Computed values

| Formula | Symmetry | Case | Method | Nearest-neighbor Re-P distance (charge state +2) [Å] | Rhenium displacement from the lattice site in the +2 charge state [Å] | Nearest-neighbor Re-P distance (charge state +1) [Å] | Rhenium displacement from the lattice site in the +1 charge state [Å] | Nearest-neighbor Re-P distance (charge state 0) [Å] | Rhenium displacement from the lattice site in the 0 charge state [Å] |
|---|---|---|---|---|---|---|---|---|---|
| cubic gallium aluminum phosphide (GaAl3P4) | P-43m, #215 | Re-for-Ga substitution, ordered alloy | HSE | 2.30 | 0.02 | 2.31 | 0.01 | 2.31 | 0.01 |